Computed values

the reaction Al(C2H5)3Cl* → Al(C2H5)2Cl* + C2H5* on Al/Cu-terminated θ-CuAl2(101) by rev-vdW-DF2 (remark: this method missed its lab check; an earlier saddle may be higher; only an estimate, as no saddle converged) → activation barrier from the adsorbed reactant 0.17 eV
Zn and Ge co-doped wurtzite GaN (4.17% and 4.17% of cation sites, respectively), no applied stress, one quasirandom Ga44Zn2Ge2N48 supercell, single-domain homogeneous reversal by way of the h-BN-type structure by HSE06 on r2SCAN+rVV10 geometries → calculated band gap (at the transition state) 2.63 eV